Formula & Space group & expt. & Theory & Bulk resistivity at room temperature [μΩ cm] \\
\hline
hexagonal SrNi2Ge & P6_3/mmc & - & r2SCAN & 11.4 \\
hexagonal Mg2IrSi & P6_3/mmc & - & r2SCAN & 8.7 \\
L12 TiIr3 & Pm-3m & - & PBEsol & 11.8 \\
ReO3 & P6322 & ReO3 (Pm-3m): resistivity = 10 μΩ cm (300 K) & PBEsol & 14.7 \\
hexagonal MgNbB4 & P6/mmm & - & r2SCAN & 15.9 \\
V2CP MAX phase & - & - & r2SCAN & 19.3 \\
hexagonal BaCuP & P6_3/mmc & - & PBEsol & 48.5 \\
hexagonal PbTaSe2 & P-6m2 & - & PBEsol & 40.6 \\
tetragonal LaNiSi3 & I4mm & - & r2SCAN & 15.1 \\
tetragonal PrPd2Si2 & I4/mmm & - & r2SCAN & 14.4 \\
hexagonal Zr6NiTe2 & P-62m & - & r2SCAN & 44.4 \\
tetragonal Sc2OsAg2 & I4/mmm & - & PBEsol & 15.0 \\